First-principles data

Formula  Symmetry  Case  Method  Remark  Result
Ta<sub>5</sub>N<sub>6</sub>  P6<sub>3</sub>/mcm, #193  Os<sub>i</sub>  r²SCAN  not checked against measurements; the ideal crystal is unstable in this method  heat of solution of Os from bulk osmium 5.55 eV
dimolybdenum nitride  I4<sub>1</sub>/amd, #141  Ca<sub>Mo</sub>  PBEsol on r2SCAN geometries  not checked against measurements; the host's order may not be its lowest; the perfect host can distort, which makes this less sure; may not be converged with the cell's size  dissolution energy of Ca with elemental bulk Ca and Mo as reference states -0.24 eV
copper  Fm-3m, #225  Ca<sub>Cu</sub>  PBEsol on r2SCAN geometries  not checked against measurements  heat of solution of Ca from bulk calcium 1.33 eV
tungsten disilicide  I4/mmm, #139  Ga<sub>i</sub>  PBEsol on r2SCAN geometries  not checked against measurements; may not be converged with the cell's size; a lower, disordered structure isn't counted; it pushes an atom of Si off its site  heat of solution of Ga from bulk gallium 6.35 eV
titanium diboride  P6/mmm, #191  Rh<sub>Ti</sub>, Δμ<sub>i</sub> ≤ 0 and vacancy E<sub>f</sub> ≥ 0 as the only bounds on the rich limits, no limits from other compounds  PBEsol on r2SCAN geometries  not checked against measurements; may not be converged with the cell's size  dissolution energy of Rh from bulk Rh (Ti-rich) 4.54 eV; dissolution energy of Rh from bulk Rh (B-rich) 1.16 eV
pentatitanium trisilicide  P6<sub>3</sub>/mcm, #193  Nb<sub>Si</sub>, Δμ<sub>i</sub> ≤ 0 and vacancy E<sub>f</sub> ≥ 0 as the only bounds on the rich limits, no limits from other compounds  PBEsol on r2SCAN geometries  not checked against measurements  dissolution energy of Nb from bulk Nb (Ti-rich) 1.38 eV; dissolution energy of Nb from bulk Nb (Si-rich) 3.62 eV
niobium nitride  P-6m2, #187  Pd<sub>Nb</sub>, Δμ<sub>i</sub> ≤ 0 and vacancy E<sub>f</sub> ≥ 0 as the only bounds on the rich limits, no limits from other compounds  r²SCAN  not checked against measurements  dissolution energy of Pd from bulk Pd (Nb-rich) 4.08 eV; dissolution energy of Pd from bulk Pd (N-rich) 1.42 eV
GeS<sub>2</sub> (amorphous)  -  one CH4 molecule, min.-energy site, 1 cell, d(center–nearest atom) = 3.81 Å in pristine glass, min. contact d(H···S) = 3.12 Å  rev-vdW-DF2 on r2SCAN+rVV10 geometries  not checked against measurements; a learned potential made the glass  dissolution energy (referenced to the free gas, negative if favorable) -0.35 eV
V2N  P-31m  Ir on V's site  optB86b-vdW on r2SCAN geometries  not checked against measurements  dissolution energy of Ir with elemental bulk Ir and V as reference states 2.68 eV
trinickel silicide  Pm-3m, #221  Cr<sub>Ni</sub>, Δμ<sub>i</sub> ≤ 0 and vacancy E<sub>f</sub> ≥ 0 as the only bounds on the rich limits, no limits from other compounds  RPBE on r2SCAN geometries  not checked against measurements  dissolution energy of Cr from bulk Cr (Ni-rich) 0.77 eV; dissolution energy of Cr from bulk Cr (Si-rich) 0.20 eV
hafnium diboride  P6/mmm, #191  Cl<sub>i</sub>, lowest-energy site, Cl referenced to gas-phase Cl<sub>2</sub>  RPBE on rescaled r2SCAN geometries  not checked against measurements  energy of solution ΔE<sub>sol</sub> (ZPE not included) 12.14 eV; zero-point-corrected dissolution energy (zero-point term from r²SCAN) 12.23 eV
iridium oxide  P4<sub>2</sub>/mnm, #136  N<sub>i</sub>, ground-state configuration, N kicks out O and occupies its site, 1 O neighbours, host O off lattice sites, μ_N from N<sub>2</sub>(g)  r2SCAN+rVV10 on rescaled r2SCAN geometries  not checked against measurements  energy of solution ΔE<sub>sol</sub> (ZPE not included) 3.90 eV; zero-point-corrected dissolution energy (zero-point term from r²SCAN) 3.96 eV
dimolybdenum carbide  Pbcn, #60  Cr<sub>Mo</sub>, Δμ<sub>i</sub> ≤ 0 and vacancy E<sub>f</sub> ≥ 0 as the only bounds on the rich limits, no limits from other compounds  PBEsol on r2SCAN geometries  not checked against measurements  dissolution energy of Cr from bulk Cr (Mo-rich) 0.37 eV; dissolution energy of Cr from bulk Cr (C-rich) 0.07 eV
W2N  I41/amd  interstitial Mn  RPBE on r2SCAN geometries  not checked against measurements; the host's order may not be its lowest  heat of solution of Mn from bulk manganese 4.41 eV
interstitial Ir in amorphous ZrSiO<sub>4</sub>  -  q = +3 e, Fermi level in mid-gap, arithmetic mean over the global-minimum sites of the cells  HSE06 on r2SCAN geometries  not checked against measurements; a learned potential made the glass  dissolution energy with respect to a free Ir atom -3.01 eV
tantalum hemicarbide  P-3m1, #164  K<sub>Ta</sub>, Δμ<sub>i</sub> ≤ 0 and vacancy E<sub>f</sub> ≥ 0 as the only bounds on the rich limits, no limits from other compounds  PBEsol on r2SCAN geometries  not checked against measurements  dissolution energy of K from bulk K (Ta-rich) 7.62 eV; dissolution energy of K from bulk K (C-rich) 6.62 eV
bond-switch-generated a-SiO<sub>2</sub> of normal density  -  one Cl2 molecule, min.-energy site, 1 cell, d(center–nearest atom) = 3.1 Å in pristine glass, min. contact d(Cl···O) = 3.15 Å  r2SCAN on r2SCAN+rVV10 geometries  not checked against measurements; the glass is a bond-switching model  dissolution energy (referenced to the free gas, negative if favorable) -0.08 eV
vanadium nitride  P-6m2, #187  Cl bound to the N vacancy, Cl with 6 V and 8 N neighbors, incl. vacancy formation, μ_Cl from HCl with H<sub>2</sub> released, μ_N from pure N  PBEsol on rescaled r2SCAN geometries  not checked against measurements  energy of solution ΔE<sub>sol</sub> (ZPE not included) 4.97 eV; zero-point-corrected dissolution energy (zero-point term from r²SCAN) 5.01 eV
interstitial K in amorphous SnO<sub>2</sub>  -  q = +1 e, Fermi level in mid-gap, arithmetic mean over the global-minimum sites of the cells  r2SCAN+rVV10 on r2SCAN geometries  not checked against measurements; a learned potential made the glass  heat of solution relative to bulk K -3.27 eV; dissolution energy with respect to a free K atom -4.19 eV
palladium silicide  P-62m, #189  Re<sub>Si</sub>, most favorable crystallographically distinct site  optB86b-vdW on r2SCAN geometries  not checked against measurements  dissolution energy of Re with elemental bulk Re and Si as reference states 4.32 eV
Sc<sub>2</sub>O<sub>3</sub> (amorphous)  -  one Ar atom, min.-energy site, 1 cell, d(center–nearest atom) = 1.22 Å in pristine glass, min. contact d(Ar···O) = 2.65 Å  PBE0-D3(BJ) on r2SCAN+rVV10 geometries  not checked against measurements; a learned potential made the glass; bonds of the glass change  dissolution energy (referenced to the free gas, negative if favorable) 1.78 eV
tantalum disilicide  P6<sub>2</sub>22, #180  N<sub>i</sub>, energetically preferred site, N with 2 Si and 1 Ta neighbors, NH<sub>3</sub> as the N source, H<sub>2</sub> released  RPBE on rescaled r2SCAN geometries  not checked against measurements  energy of solution ΔE<sub>sol</sub> (ZPE not included) 2.97 eV; zero-point-corrected dissolution energy (zero-point term from r²SCAN) 2.58 eV
zirconium nitride  Fm-3m, #225  Nb<sub>Zr</sub>, Δμ<sub>i</sub> ≤ 0 and vacancy E<sub>f</sub> ≥ 0 as the only bounds on the rich limits, no limits from other compounds  r²SCAN  not checked against measurements  dissolution energy of Nb from bulk Nb (Zr-rich) 1.21 eV; dissolution energy of Nb from bulk Nb (N-rich) -1.01 eV
niobium diboride  P6/mmm, #191  Sb<sub>B</sub>  r²SCAN  not checked against measurements; the ideal crystal is unstable in this method  dissolution energy of Sb with elemental bulk Sb and B as reference states 9.59 eV
TiAlN<sub>2</sub>  I4<sub>1</sub>/amd, #141  Cl bound to the Al vacancy, Cl with 6 N, 3 Ti, 1 Al neighbours, one Ti relocated from its own site to a site of Al, energy includes forming the vacancy, μ(Cl) from Cl<sub>2</sub>(g), μ(Al) of the removed atom from pure Al  r2SCAN+rVV10 on rescaled r2SCAN geometries  not checked against measurements  energy of solution ΔE<sub>sol</sub> (ZPE not included) 6.77 eV; zero-point-corrected dissolution energy (zero-point term from r²SCAN) 6.82 eV
single Ir impurity in organosilicate low-k glass (SiCOH) with one methyl group for each three Si  -  q = +1 e, Fermi level in mid-gap, arithmetic mean over the global-minimum sites of the cells  PBEsol on r2SCAN geometries  not checked against measurements; the glass is a bond-switching model  heat of solution relative to bulk Ir 4.70 eV; dissolution energy with respect to a free Ir atom -3.68 eV
titanium nitride  Fm-3m, #225  Rh<sub>Ti</sub>  RPBE on r2SCAN geometries  not checked against measurements  dissolution energy of Rh with elemental bulk Rh and Ti as reference states 5.58 eV
IrAl  Pm-3m, #221  Mo<sub>Ir</sub>  optB86b-vdW on r2SCAN geometries  not checked against measurements; may not be converged with the cell's size  dissolution energy of Mo with elemental bulk Mo and Ir as reference states 1.05 eV
tungsten mononitride  Pm-3m, #221  La<sub>i</sub>  optB86b-vdW on r2SCAN geometries  not checked against measurements; a lower resting form isn't counted  heat of solution of La from bulk lanthanum 3.19 eV
molybdenum mononitride  Pnma, #62  Cr<sub>Mo</sub>, Δμ<sub>i</sub> ≤ 0 and vacancy E<sub>f</sub> ≥ 0 as the only bounds on the rich limits, no limits from other compounds  RPBE on r2SCAN geometries  not checked against measurements; the perfect host can distort, which makes this less sure  dissolution energy of Cr from bulk Cr (Mo-rich) 0.08 eV; dissolution energy of Cr from bulk Cr (N-rich) -0.36 eV
ruthenium monosilicide  Pm-3m, #221  La<sub>Ru</sub>, Δμ<sub>i</sub> ≤ 0 and vacancy E<sub>f</sub> ≥ 0 as the only bounds on the rich limits, no limits from other compounds  r²SCAN  not checked against measurements  dissolution energy of La from bulk La (Ru-rich) 5.47 eV; dissolution energy of La from bulk La (Si-rich) 5.20 eV
glassy SiO_x at x = 1.75 (Si<sub>40</sub>O<sub>70</sub> structural model)  -  one He atom, min.-energy site, 1 cell, d(center–nearest atom) = 3.09 Å in pristine glass, min. contact d(He···O) = 3.10 Å  r2SCAN on r2SCAN+rVV10 geometries  not checked against measurements; the glass is a bond-switching model  dissolution energy (referenced to the free gas, negative if favorable) -0.01 eV